According to r²SCAN+rVV10, a free-standing (110) film of 8 cation layers cut from polar orthorhombic (Pca21) HfO2 (polar axis c, 2×1 cell, bare) (remark: the same calculation in HSE06 missed its lab check; the k-mesh can miss a band edge) has an ionization energy from the bulk VBM averaged over both surfaces of 6.25 eV.
According to r²SCAN+rVV10, a substrate-free ZrO₂ film 16 cation layers thick, cut parallel to the (110) plane of the monoclinic P21/c crystal (clean slab) (remark: the same calculation in HSE06 missed its lab check; the k-mesh can miss a band edge) has an ionization energy from the bulk VBM averaged over both surfaces of 6.12 eV.
At the one-shot HSE06 on r²SCAN+rVV10 orbitals and geometries level, an antipolar o-Hf₀.₅Zr₀.₅O₂ (100) film (Pbca, freestanding, 2 cation layers thick) (orientation given in the axes of a 10.0 × 5.2 × 5.1 Å cell, Hf planes alternating with Zr planes, both faces clean) (remark: this method missed its lab check; the k-mesh can miss a band edge) shows an ionization energy from the bulk VBM averaged over both surfaces of 8.15 eV.